formula	system	functional	shortest bond from adsorbate Ir to surface Ir [Å]	minimum bond length from adsorbed-species carbon to surface iridium [Å]	minimum bond length from adsorbed-species oxygen to surface iridium [Å]	longest C-C bond length in the adsorbate [Å]	longest C–O bond in the adsorbed species [Å]	intra-adsorbate Ir–O bond length [Å]
Ir(CO)(acac) adsorbed on the (211) facet of Ir	acac: acetylacetonate	rev-vdW-DF2	2.61	2.15	2.00	1.51	1.37	2.19